DFT results

Formula & Symmetry & System & Method & Mean distance to the nearest neighbour [Å] & Mean distance from the Ca site to its 12 nearest neighbours [Å] \\
\hline
CaTa2O6 & No. 123 & on the lattice of SrTa2O6 & DFT-HSE06 & 2.047 & 2.709 \\